- Ta-V-W-Mo compound TaV2WMo5 [Cmc21, #36]: r²SCAN states at the Fermi level per eV per atom of its element (Ta 5d) 0.36, states at the Fermi level per eV per atom of its element (V 3d) 0.60, states at the Fermi level per eV per atom of its element (W 5d) 0.29, states at the Fermi level per eV per atom of its element (Mo 4d) 0.35
- Sc-Ir-Sn compound Sc2Ir5Sn [Pbam, #55]: r²SCAN states at the Fermi level per eV per atom of its element (Sc 3d) 0.16, states at the Fermi level per eV per atom of its element (Ir 5d) 0.45, states at the Fermi level per eV per atom of its element (Sn 5s) 0.030, states at the Fermi level per eV per atom of its element (Sn 5p) 0.17
- Ti-Nb-In compound Ti4NbIn3 [I4/mmm, #139]: r²SCAN states at the Fermi level per eV per atom of its element (Ti 3d) 0.80, states at the Fermi level per eV per atom of its element (Nb 4d) 0.20, states at the Fermi level per eV per atom of its element (In 5s) 0.003, states at the Fermi level per eV per atom of its element (In 5p) 0.073
- Sr2Ag5In5 [Pmmm]: r²SCAN states at the Fermi level per eV per atom of its element (Sr 4d) 0.54, states at the Fermi level per eV per atom of its element (Ag 4d) 0.053, states at the Fermi level per eV per atom of its element (In 5s) 0.065, states at the Fermi level per eV per atom of its element (In 5p) 0.46
- Y2CuAuGe2 [P3m1]: r²SCAN states at the Fermi level per eV per atom of its element (Y 4d) 0.27, states at the Fermi level per eV per atom of its element (Cu 3d) 0.049, states at the Fermi level per eV per atom of its element (Au 5d) 0.034, states at the Fermi level per eV per atom of its element (Ge 4s) 0.004, states at the Fermi level per eV per atom of its element (Ge 4p) 0.068
- Ta8Rh [I4/mmm]: r²SCAN states at the Fermi level per eV per atom of its element (Ta 5d) 0.71, states at the Fermi level per eV per atom of its element (Rh 4d) 0.36
- Zr-Cu-Ga compound ZrCu7Ga5 [Imm2, #44]: r²SCAN states at the Fermi level per eV per atom of its element (Zr 4d) 0.89, states at the Fermi level per eV per atom of its element (Cu 3d) 0.093, states at the Fermi level per eV per atom of its element (Ga 4s) 0.040, states at the Fermi level per eV per atom of its element (Ga 4p) 0.25
- FeRuP [P4/nmm]: r²SCAN states at the Fermi level per eV per atom of its element (Fe 3d) 0.39, states at the Fermi level per eV per atom of its element (Ru 4d) 0.37, states at the Fermi level per eV per atom of its element (P 3p) 0.078
- ZrHfCN [R3m, #160]: r²SCAN states at the Fermi level per eV per atom of its element (Hf 5d) 0.29, states at the Fermi level per eV per atom of its element (Zr 4d) 0.40, states at the Fermi level per eV per atom of its element (C 2p) 0.10, states at the Fermi level per eV per atom of its element (N 2p) 0.12
- V-Co-Rh compound V6CoRh5 [Immm, #71]: r²SCAN states at the Fermi level per eV per atom of its element (V 3d) 1.25, states at the Fermi level per eV per atom of its element (Co 3d) 0.56, states at the Fermi level per eV per atom of its element (Rh 4d) 0.41
- CuAu6Zn2 [C2/m]: r²SCAN states at the Fermi level per eV per atom of its element (Cu 3d) 0.090, states at the Fermi level per eV per atom of its element (Au 5d) 0.065, states at the Fermi level per eV per atom of its element (Zn 3d) 0.005
- Cu3GeO4 [Pmn21, #31]: r2SCAN+U states at the Fermi level per eV per atom of its element (Cu 3d) 0.15, states at the Fermi level per eV per atom of its element (Ge 4s) 0.002, states at the Fermi level per eV per atom of its element (Ge 4p) 0.004, states at the Fermi level per eV per atom of its element (O 2p) 0.042
- Mg-Ga-Al compound Mg3Ga4Al [Pmma, #51]: r²SCAN states at the Fermi level per eV per atom of its element (Ga 4s) 0.11, states at the Fermi level per eV per atom of its element (Ga 4p) 0.40, states at the Fermi level per eV per atom of its element (Al 3p) 0.20
- Zr3Ir2Au3 [P-62m]: r²SCAN states at the Fermi level per eV per atom of its element (Zr 4d) 0.76, states at the Fermi level per eV per atom of its element (Ir 5d) 0.27, states at the Fermi level per eV per atom of its element (Au 5d) 0.11
- BaNiRhGe2 [I-4m2]: r²SCAN states at the Fermi level per eV per atom of its element (Ba 5d) 0.43, states at the Fermi level per eV per atom of its element (Ni 3d) 0.79, states at the Fermi level per eV per atom of its element (Rh 4d) 0.70, states at the Fermi level per eV per atom of its element (Ge 4s) 0.031, states at the Fermi level per eV per atom of its element (Ge 4p) 0.45
- Mo-Ir-Ga compound MoIrGa [I4mm, #107]: r²SCAN states at the Fermi level per eV per atom of its element (Mo 4d) 1.22, states at the Fermi level per eV per atom of its element (Ir 5d) 0.46, states at the Fermi level per eV per atom of its element (Ga 4s) 0.037, states at the Fermi level per eV per atom of its element (Ga 4p) 0.18
- Zr8C3As2N3 [P-3m1, #164]: r²SCAN states at the Fermi level per eV per atom of its element (Zr 4d) 0.33, states at the Fermi level per eV per atom of its element (C 2p) 0.058, states at the Fermi level per eV per atom of its element (As 4s) 0.009, states at the Fermi level per eV per atom of its element (As 4p) 0.15, states at the Fermi level per eV per atom of its element (N 2p) 0.064
- HoNi2B2C [I4/mmm]: r²SCAN states at the Fermi level per eV per atom of its element (Ho 5d) 0.55, states at the Fermi level per eV per atom of its element (Ni 3d) 0.82, states at the Fermi level per eV per atom of its element (B 2p) 0.26, states at the Fermi level per eV per atom of its element (C 2p) 0.10
- La-Cu-Al compound LaCu5Al7 [Imm2, #44]: r²SCAN states at the Fermi level per eV per atom of its element (La 5d) 0.54, states at the Fermi level per eV per atom of its element (La 4f) 0.090, states at the Fermi level per eV per atom of its element (Cu 3d) 0.071, states at the Fermi level per eV per atom of its element (Al 3p) 0.21
- Sc-Ni-Al compound Sc3NiAl5 [P-62m, #189]: r²SCAN states at the Fermi level per eV per atom of its element (Sc 3d) 0.48, states at the Fermi level per eV per atom of its element (Ni 3d) 0.22, states at the Fermi level per eV per atom of its element (Al 3p) 0.16
- yttrium ruthenium antimonide (Y4RuSb) [C2/c, #15]: r²SCAN states at the Fermi level per eV per atom of its element (Y 4d) 0.94, states at the Fermi level per eV per atom of its element (Ru 4d) 0.21, states at the Fermi level per eV per atom of its element (Sb 5s) 0.023, states at the Fermi level per eV per atom of its element (Sb 5p) 0.19
- La-Sn-Bi compound La5Sn2Bi [I4/mcm, #140]: r²SCAN states at the Fermi level per eV per atom of its element (La 5d) 0.80, states at the Fermi level per eV per atom of its element (La 4f) 0.069, states at the Fermi level per eV per atom of its element (Sn 5s) 0.008, states at the Fermi level per eV per atom of its element (Sn 5p) 0.17, states at the Fermi level per eV per atom of its element (Bi 6s) 0.006, states at the Fermi level per eV per atom of its element (Bi 6p) 0.060
- CaY2HfAs4 [P2/m]: r²SCAN states at the Fermi level per eV per atom of its element (Ca 3d) 0.047, states at the Fermi level per eV per atom of its element (Y 4d) 0.12, states at the Fermi level per eV per atom of its element (Hf 5d) 0.20, states at the Fermi level per eV per atom of its element (As 4s) 0.001, states at the Fermi level per eV per atom of its element (As 4p) 0.10
- strontium magnesium zinc germanide (SrMg2ZnGe) [I4mm, #107]: r²SCAN states at the Fermi level per eV per atom of its element (Sr 4d) 0.41, states at the Fermi level per eV per atom of its element (Zn 3d) 0.005, states at the Fermi level per eV per atom of its element (Ge 4s) 0.019, states at the Fermi level per eV per atom of its element (Ge 4p) 0.31